Simulation summary

zinc-blende ZnSe, $\mathrm{La_{Zn}}$ by hybrid DFT (HSE06) -> distance between La and its nearest neighbor Se in the +1 charge state 2.78 Å, off-center displacement of La (charge state +1) 0.98 Å
magnesium zinc selenide (MgZn$_7$Se$_8$) (F$\bar{4}$3m, #216), $\mathrm{La_{Mg}}$, an ordered alloy by DD-RSH-CAM -> distance between La and its nearest neighbor Se in the +1 charge state 2.78 Å, off-center displacement of La (charge state +1) 0.77 Å